Calculated properties

rutile GeO₂, Au substituting for Ge, charge 0, spin 1/2, about C2h symmetry, nucleus: Ge with 6 O at 1.86 to 1.91 Å, 3.47 Å from the atom with the most spin, mean of 4 alike; r2SCAN on HSE06 geometries (remark: the isotropic part lacks core polarization); isotropic ⁷³Ge hyperfine constant: -3.00 MHz; ⁷³Ge dipolar hyperfine constant T (A∥ = a_iso + 2T): -0.15 MHz